First-principles data

Q: What does PET-MAD-S 1.6 (machine-learned potential) give for CaPt4Ag [F-43m]?
A: The longitudinal wave velocity of the polycrystalline aggregate is 4.162 km s⁻¹, the polycrystalline shear wave velocity is 2.297 km s⁻¹ and the ΘD (elastic) is 291.6 K.

Task: estimate the DFT-HSE06 result for YGaI4 [C2/m].
Answer: calculated Eg (direct) 1.872 eV